| Crystal | Symmetry | Case | Theory | Paramagnet's gap by DMFT [eV] | Mass enhancement by DMFT | Electronic heat capacity coefficient γ by DMFT, per formula unit [mJ/(mol K²)] | Paramagnet's largest lasting local moment along one axis by DMFT [μB] | Largest instantaneous local moment along one axis by DMFT [μB] |
|---|---|---|---|---|---|---|---|---|
| YTi3Mo2Fe12 | P-62m | double counting: fixed, bands: pbesol, kelvin: 600 | PBEsol+DMFT at 600 K with a fixed double counting, paramagnetic | 0.0 | 2.00 | 174.6 | 0.94 | 2.05 |